Simulation summary

crystal, symmetry, system, theory, remark, result
Co2Y3(10-11), P-3m1, t_film = 9.8 Å, HSE, -, density of states within about 0.2 eV of the Fermi level 0.510 states/eV per atom
Ag2Pt3(10-11), R-3m, t_film = 4.8 Å, vdW-DF-C09, -, density of states within about 0.2 eV of the Fermi level 1.157 states/eV per atom
InPd4Pt2(001), C2/m, t_film = 12.5 Å, WC, -, density of states within about 0.2 eV of the Fermi level 0.983 states/eV per atom
BiAu(10-10), P63/mmc, t_film = 4.0 Å, r²SCAN, -, density of states within about 0.2 eV of the Fermi level 0.256 states/eV per atom
BiNiSe, -, "(001)-cut slab, thickness ≈ 9 Å, In substituted for the outermost Bi", GGA-PBEsol, -, density of states within about 0.2 eV of the Fermi level 0.560 states/eV per atom
PdZn5, Amm2, "(110) surface, 7.0 Å film", GGA-PBEsol, -, density of states within about 0.2 eV of the Fermi level 0.361 states/eV per atom
NiIrScMg(110), F-43m, t_film = 6.6 Å, HSE, -, density of states within about 0.2 eV of the Fermi level 0.364 states/eV per atom
ZnIrScY(110), F-43m, t_film = 4.7 Å, vdW-DF3-opt1, -, density of states within about 0.2 eV of the Fermi level 1.095 states/eV per atom
CrV4(10-11), R-3m, t_film = 10.3 Å, r2SCAN+rVV10, -, density of states within about 0.2 eV of the Fermi level 1.200 states/eV per atom
AlZnCuPd(110), P4mm, t_film = 12.9 Å, rev-vdW-DF2, doubtful, density of states within about 0.2 eV of the Fermi level 0.311 states/eV per atom
AlNiP, -, "(110)-cut slab, thickness: approx. 12 Å, indexing: ordered cell", GGA-PBEsol, -, density of states within about 0.2 eV of the Fermi level 0.206 states/eV per atom
GaPt2Fe, I4/mmm, -, SCAN+rVV10, -, density of states within about 0.2 eV of the Fermi level 0.404 states/eV per atom; mean Fermi velocity 5.438 10⁵ m/s; spin polarisation near the Fermi level -45.52 %; largest spin moment on one atom 3.227 μB